Calculated properties

Compound, Case, Method, Remark, Result
unpassivated Pt(111) surface, "reaction NH3 → NH2* + H* (dissociative adsorption), in-plane supercell area 1.07 nm²", r2SCAN+rVV10, its electronic state is in doubt, net Bader charge of the reacting N atom at the saddle point -0.95 e; net Bader charge of the reacting H atom at the saddle point 0.17 e
(0001) surface of β-Si3N4 covered with NH2 (6.0 nm⁻²) and NH (6.0 nm⁻²), "reaction N-H* + Ta(OEt)5 → N-Ta(OEt)4* + EtOH (first ligand exchange), A_cell = 1.50 nm²", r2SCAN+rVV10, charges from the smooth valence density, q_Bader(reacting N) at the TS -1.79 e; q_Bader(reacting H) at the TS 0.58 e; q_Bader(reacting Ta) at the TS 2.92 e; q_Bader(reacting O) at the TS -1.23 e